First-principles data

1. titanium(III) sulfide(10-1) (space group C2/m), outermost layer Ti₂S₃, subsurface Ti₂S₃: DFT-r2SCAN outer atoms move out from slab middle (Ti) -0.23 Å
2. CsAgNpS₃ (space group Cmcm), neutral missing Ag atom (v_Ag), Ag-rich chemical potentials: r²SCAN+rVV10 formation energy 1.29 eV
3. Zr₂FePdBi₂(001) (space group I-42d), outermost layer Zr₂Bi₂, subsurface FePd, from the bulk band edges: DFT-r2SCAN ionization potential 3.85 eV
4. rutile germanium dioxide, Mn substituting for Ge (Mn_Ge): DFT-HSE06 transition level above valence band (0/-1) 2.53 eV, transition level below conduction band (0/-1) 1.21 eV